Calculated properties

Q: What does DFT (PBEsol) give for W4CuAgGa2 (Pm, No. 6) (+3% (001) biaxial strain, out-of-plane dimension fixed)?
A: The electronic DOS in a window of about ±0.2 eV centered on the Fermi energy is 0.496 states/eV per atom, the E(ε) − E(0) is 35.73 meV per atom and the mean in-plane stress (negative in compression) is 11.12 GPa.

Task: estimate the HSE06+D3(BJ) result for TaWV2S8 (P3m1).
Answer: average volume per atom 17 Å^3/atom

Task: estimate the DFT (r2SCAN) result for V3Pd7 (C2/m, No. 12) (moments aligned ferromagnetically).
Answer: average volume per atom 15 Å^3/atom

Task: estimate the r2SCAN+SOC result for VMoNi8 (P4/m, No. 83).
Answer: electronic DOS in a window of about ±0.2 eV centered on the Fermi energy 1.104 states/eV per atom